compound  symmetry  case  functional  remark  result
orthorhombic TlFe2Te3  Cmcm  ferromagnetic alignment  MS0  -  net magnetic moment 0.83 μB/atom
monoclinic Cu3SrBaO5  C2/m  C2/m ordered phase, 80% dissimilar pairs  DFT (LDA)  doubtful: it includes the strain energy of another functional's geometry  energy relative to the Amm2 order -2.755 meV/atom
tetragonal Cu2RhIrMo4  P4/mmm  -  PET-OMat-S (machine-learned potential)  -  shear modulus (Hill average) 85.58 GPa; Young's modulus (Hill average) 228.6 GPa; elastic constant C11 287.1 GPa; elastic constant C12 238.2 GPa; elastic constant C13 176.5 GPa; elastic constant C33 328.1 GPa
orthorhombic CTe2  Cmce  -  r2SCAN+rVV10  -  volume 33.6 Å³/atom
tetragonal Pb2ZnRh4Fe  P4/mmm  -  DFT-PBEsol  -  net magnetic moment 0.49 μB/atom
orthorhombic C3H20N4S10  Fmm2  external pressure of 1.5 GPa  r2SCAN+D3(BJ)  without LO-TO splitting  highest zone-center phonon frequency 3202 cm-1
rhombohedral BiKSTe  R3m  -  DFT-r2SCAN  -  formation energy -0.81 eV/atom
monoclinic Cu7Co3  Cm  -  DFT-r2SCAN  -  density of states within about 0.2 eV of the Fermi level 0.545 states/eV per atom; spin polarisation near the Fermi level -51.33 %; largest spin moment on one atom 1.853 μB
tetragonal Bi2CuKO2Se2  P-4m2  -  WC  doubtful: it includes the strain energy of another functional's geometry  formation energy -0.59 eV/atom
HfZrVS6  Cm  spins alternating (001) planes  DFT (LDA)  -  density of states within about 0.4 eV of the Fermi level 0.482 states/eV per atom; largest spin moment on one atom 0.947 μB
triclinic C4H6O2Te2  P-1  -  r2SCAN+D3(BJ)  -  lowest optical phonon at the zone centre (negative if imaginary) 37.82 cm⁻¹
TaNiGa  P-62m  -  SevenNet-l3i5 (machine-learned potential)  doubtful: it relaxed to a cell whose proportions differ from the given one's by over 8%  bulk modulus 187 GPa
rhombohedral AlFe3N4  R3m  (0001) plane strained biaxially by +1.2%  MACE-MPA-0 (machine-learned potential)  -  energy relative to the unstrained cell 2.707 meV/atom; mean in-plane stress, positive in tension 3.483 GPa
orthorhombic MgRb2Po2  Ibam  -  N12  -  calculated band gap 1.26 eV
monoclinic Pt2Zr2Se5Te3  Pm  +1.6% strain along the [100] axis, no transverse cell relaxation  DFT (LDA)  -  density of states within about 0.4 eV of the Fermi level 0.294 states/eV per atom
CsAlS2  Immm  at 8 GPa  MACE-MPA-0 (machine-learned potential)  -  volume 24.2 Å³/atom